Simulation summary

Calculations on B migration by the interstitial mechanism in Pt (Fm-3m) (at the highest saddle for diffusion in three dimensions, B next to 4 Pt) with DFT-r2SCAN (remark: run without spin, though r2SCAN would give the crystal moments) yield a shortest boron-platinum distance of 1.93 Å, a B offset from the nearest ideal Pt position of 1.61 Å and a boron hopping distance of 1.70 Å.